DFT results

1T-HfS2 (P-3m1), Si on S's site
functional: HSE06
remark: this charge state isn't settled
distance from the Si atom to its nearest neighbour, Hf (charge 0): 2.73 Å
displacement of the Si atom from the lattice site (charge 0): 0.29 Å
distance from the Si atom to its nearest neighbour, Hf (charge -1): 2.62 Å
displacement of the Si atom from the lattice site (charge -1): 0.30 Å
distance from the Si atom to its nearest neighbour, Hf (charge -2): 2.55 Å
displacement of the Si atom from the lattice site (charge -2): 0.26 Å

ordered Hf<sub>0.5</sub>Zr<sub>0.5</sub>O<sub>2</sub> (P-1), substitutional Si on the O site, at the 2i position of the ordered alloy, a site surrounded by 1 Hf, 2 Zr and 1 O atoms at 2.20 Å on average
functional: HSE06
remark: this charge state isn't settled
distance from the Si atom to its nearest neighbour, Hf (charge -4): 2.44 Å
displacement of the Si atom from the lattice site (charge -4): 1.34 Å